[r²SCAN+rVV10] AsClRa₂ in R-3m: E_form = -1.90 eV atom⁻¹
[DFT-r2SCAN] Y₂O₂Te (yttrium oxytelluride) in I4/mmm: E_form = -3.25 eV atom⁻¹